Simulation summary

Calculations on ZnVO(SeO3)2 (space group P21/c) with r2SCAN+U yield a formation energy from the elements of -1.50 eV/atom. With r2SCAN+U, we obtain for YBiCr2O8 (space group F222) a volume of 13.7 Å³/atom.